| formula | symmetry | case | method | result | lab value |
|---|---|---|---|---|---|
| ZnIrBa | P4/nmm | - | r²SCAN | density 9.16 g cm⁻³; ΔE vs. competing phases 146 meV atom⁻¹; cohesive energy of the solid 3.76 eV atom⁻¹; electronic DOS g(E<sub>F</sub>) 0.54 per eV per atom | - |
| Be<sub>3</sub>Cr<sub>2</sub>Si | P4<sub>3</sub>32 | no spin | r²SCAN | density 4.70 g cm⁻³; cohesive energy of the solid 4.00 eV atom⁻¹; electronic DOS g(E<sub>F</sub>) 0.621 per eV per atom | - |
| Ga<sub>2</sub>Fe<sub>4</sub>B | I4/mcm | - | r²SCAN | density 7.51 g cm⁻³; ΔE vs. competing phases 21 meV atom⁻¹; cohesive energy of the solid 4.51 eV atom⁻¹; electronic DOS g(E<sub>F</sub>) 0.44 per eV per atom | - |
| SiN | Pbca | - | r²SCAN | density 2.96 g cm⁻³; ΔE vs. competing phases 155 meV atom⁻¹; cohesive energy of the solid 5.70 eV atom⁻¹ | SiN (phase not stated): density = 3.17 g/cm³ (silicocyanogen, (Si2N2)x) |
| Nb<sub>10</sub>Zr<sub>2</sub>Ba<sub>4</sub>O<sub>17</sub>F<sub>2</sub> | I4/mmm | - | r²SCAN | density 6.57 g cm⁻³; cohesive energy of the solid 6.61 eV atom⁻¹; electronic DOS g(E<sub>F</sub>) 0.258 per eV per atom | - |
| Ta<sub>2</sub>Cu<sub>3</sub>O<sub>8</sub> | P-1 | - | r²SCAN | density 7.53 g cm⁻³; ΔE vs. competing phases 39 meV atom⁻¹; cohesive energy of the solid 5.85 eV atom⁻¹ | - |
| TiAl<sub>20</sub>NiBaNa<sub>2</sub>O<sub>35</sub> | P-1 | - | r²SCAN | density 3.70 g cm⁻³; ΔE vs. competing phases 39 meV atom⁻¹; cohesive energy of the solid 6.22 eV atom⁻¹ | - |
| TlHf21Sb13N15 | R3 | - | r²SCAN | density 9.63 g cm⁻³; ΔE vs. competing phases 161 meV atom⁻¹; cohesive energy of the solid 5.97 eV atom⁻¹; electronic DOS g(E<sub>F</sub>) 0.28 per eV per atom | - |
| Rh<sub>4</sub>Ni<sub>6</sub>Ac<sub>5</sub>B<sub>10</sub>C<sub>5</sub> | I-4m2 | - | r²SCAN | density 8.93 g cm⁻³; ΔE vs. competing phases 27 meV atom⁻¹; cohesive energy of the solid 6.04 eV atom⁻¹; electronic DOS g(E<sub>F</sub>) 0.25 per eV per atom | - |
| V<sub>2</sub>SnO<sub>7</sub> | Pa-3 | - | r2SCAN+U | density 3.28 g cm⁻³; ΔE vs. competing phases 2 meV atom⁻¹ | - |
| PdHf<sub>3</sub>Sb<sub>7</sub> | P2<sub>1</sub>/m | - | r²SCAN | density 9.72 g cm⁻³; ΔE vs. competing phases 15 meV atom⁻¹; cohesive energy of the solid 4.19 eV atom⁻¹; electronic DOS g(E<sub>F</sub>) 0.29 per eV per atom | - |
| TaCsF<sub>6</sub> | R-3 | - | r²SCAN | density 4.90 g cm⁻³; ΔE vs. competing phases -64 meV atom⁻¹; cohesive energy of the solid 5.28 eV atom⁻¹ | - |
| TaPd2 | I4/mmm | - | LDA | density 14.37 g cm⁻³; ΔE vs. competing phases 33 meV atom⁻¹; electronic DOS g(E<sub>F</sub>) 0.49 per eV per atom | - |
| Ba4Ti6O13N | Fmm2 | - | r²SCAN | density 5.70 g cm⁻³; ΔE vs. competing phases 13 meV atom⁻¹; cohesive energy of the solid 6.47 eV atom⁻¹; electronic DOS g(E<sub>F</sub>) 0.09 per eV per atom | - |
| Ag2NiO2 | R-3m | - | r2SCAN+U | density 8.55 g cm⁻³; ΔE vs. competing phases 32 meV atom⁻¹; electronic DOS g(E<sub>F</sub>) 0.29 per eV per atom | - |
| ZrLu<sub>2</sub>CaSeS<sub>5</sub> | Cm | - | r2SCAN+rVV10 | density 4.82 g cm⁻³; ΔE vs. competing phases 16 meV atom⁻¹; cohesive energy of the solid 5.71 eV atom⁻¹ | - |
| CsNaAl2Te2S2 | P-1 | - | r2SCAN+rVV10 | density 3.48 g cm⁻³; cohesive energy of the solid 3.73 eV atom⁻¹ | - |
| SmPS<sub>4</sub> | I4<sub>1</sub>/acd | - | r²SCAN | density 3.61 g cm⁻³; ΔE vs. competing phases -118 meV atom⁻¹ | - |
| Hg<sub>3</sub>Nb<sub>3</sub>Ta<sub>12</sub>N<sub>7</sub> | P-31m | - | r²SCAN | density 14.53 g cm⁻³; ΔE vs. competing phases 102 meV atom⁻¹; cohesive energy of the solid 6.76 eV atom⁻¹; electronic DOS g(E<sub>F</sub>) 0.31 per eV per atom | - |
| CuBaLiF<sub>6</sub> | P312 | - | r2SCAN+U | density 4.13 g cm⁻³; ΔE vs. competing phases 20 meV atom⁻¹ | - |
| MnGaGe | P4/nmm | - | r²SCAN | density 6.73 g cm⁻³; ΔE vs. competing phases 38 meV atom⁻¹; cohesive energy of the solid 3.43 eV atom⁻¹; electronic DOS g(E<sub>F</sub>) 0.43 per eV per atom | - |
| TiZrSi<sub>3</sub>Se | Cmcm | - | r²SCAN | density 5.03 g cm⁻³; ΔE vs. competing phases 4 meV atom⁻¹; cohesive energy of the solid 5.36 eV atom⁻¹; electronic DOS g(E<sub>F</sub>) 0.17 per eV per atom | - |
| Ti<sub>3</sub>HBr<sub>5</sub> | Cm | - | rev-vdW-DF2 | density 4.72 g cm⁻³; ΔE vs. competing phases 132 meV atom⁻¹ | - |
| Be<sub>2</sub>Zr<sub>2</sub>Cl | P6<sub>3</sub>/mmc | - | r²SCAN | density 4.97 g cm⁻³; cohesive energy of the solid 4.74 eV atom⁻¹; electronic DOS g(E<sub>F</sub>) 0.393 per eV per atom | - |
| SrCa(O2)2 | C2/m | - | r²SCAN | density 3.91 g cm⁻³; ΔE vs. competing phases 43 meV atom⁻¹; cohesive energy of the solid 4.63 eV atom⁻¹ | - |
| V2Mo3O14 | P21/m | - | r²SCAN | density 3.95 g cm⁻³; ΔE vs. competing phases 23 meV atom⁻¹; cohesive energy of the solid 5.67 eV atom⁻¹ | - |
| Zn<sub>2</sub>CuNiMg<sub>2</sub> | C2/m | - | HSE | density 5.58 g cm⁻³; ΔE vs. competing phases 7 meV atom⁻¹ | - |
| Zr<sub>2</sub>Y<sub>2</sub>NaKO<sub>8</sub> | P-42<sub>1</sub>m | - | r²SCAN | density 4.41 g cm⁻³; ΔE vs. competing phases 59 meV atom⁻¹; cohesive energy of the solid 6.49 eV atom⁻¹ | - |
| Sn<sub>2</sub>Bi<sub>2</sub>Te<sub>3</sub> | R-3m | - | r2SCAN+rVV10 | density 7.57 g cm⁻³; ΔE vs. competing phases 54 meV atom⁻¹; cohesive energy of the solid 2.97 eV atom⁻¹; electronic DOS g(E<sub>F</sub>) 0.64 per eV per atom | - |
| Al<sub>4</sub>Pt<sub>3</sub>Co | Im-3m | - | r²SCAN | density 11.28 g cm⁻³; ΔE vs. competing phases 80 meV atom⁻¹; cohesive energy of the solid 5.40 eV atom⁻¹; electronic DOS g(E<sub>F</sub>) 0.28 per eV per atom | - |
| Hg | R-3m | - | r²SCAN | density 12.34 g cm⁻³; cohesive energy of the solid 0.46 eV atom⁻¹; electronic DOS g(E<sub>F</sub>) 0.297 per eV per atom | density = 14.193 g/cm³ (solid, 234.35 K), cohesive energy = 68 kJ/mol (solid) |
| Mo<sub>31</sub>SiO<sub>47</sub>N | P1 | - | r2SCAN+U | density 6.59 g cm⁻³; ΔE vs. competing phases 24 meV atom⁻¹ | - |